amorphous In-Ga-Zn oxide (In:Ga:Zn = 1:2:1), O atom (bonded to 2 In and 1 Ga; 3.63 Å from the defect) at interstitial H (charge -1; as H on metal; nearest metals Zn at 1.7 Å, In at 2.0 Å, In at 2.6 Å, Zn at 3.0 Å and Ga at 3.1 Å) by LAK on r2SCAN geometries (remark: such values missed their lab check; a learned potential made the glass; usually not the lowest form at this charge) → ¹⁷O quadrupolar coupling constant C_Q -4.34 MHz